DFT results

Compound & Space group & Method & Result \\
\hline
Br2 Cl4 Nb1 Rb2 & I4/mmm & r2SCAN+rVV10 & electron DOS mass m_de 1.4 m_0; electron effective density of states (Nc) at 300 K 4e+19 cm⁻³; spacing of the two lowest conduction bands in the spin channel of the CBM 0.04 eV; energy of the opposite-spin conduction band minimum above the CBM 0.45 eV; effective mass (holes) 1.9 m_0; hole density-of-states effective mass 1.2 m_0 \\
Ce1 S4 Th1 & P4/mmm & r²SCAN & electron DOS mass m_de 11 m_0; electron effective density of states (Nc) at 300 K 8.9e+20 cm⁻³; CB1–CB2 separation 0.00 eV; effective mass (holes) 0.69 m_0; hole density-of-states effective mass 2.2 m_0; effective valence band density of states (300 K) 8.1e+19 cm⁻³ \\